compound, case, theory, remark, energy of reaction to the separated products [eV], surface reaction energy excluding product desorption [eV], desorption energy of the volatile product [eV]
clean (0001) surface of Ru, "reaction Et* + H* → C2H6 (ligand's removal by adsorbed hydrogen; following C2H6 → Et* + H*), lateral cell area of 1.01 nm²", RPBE//r2SCAN+rVV10, not checked against measurements, -0.42, -0.07, -0.35